Simulation summary

Formula  Space group  Method  ⟨d⟩ from the Ge site to its 6 NNs [Å]
Ge3SeSTe  C2/c  r²SCAN  2.847